When rhombohedral KAg<sub>3</sub>H<sub>2</sub>N<sub>2</sub> (space group R3m) is calculated with DFT (PBE) (remark: doubtful: the cell and its end members may not have kept one structure), the ΔH<sub>mix</sub> relative to K<sub>2</sub>HN (R3m) and Ag<sub>2</sub>HN (R3m) is 117.3 meV per atom.